monoclinic Na<sub>2</sub>Li<sub>2</sub>SnO<sub>4</sub> (#12) by HSE06 hybrid DFT -> calculated band gap 3.85 eV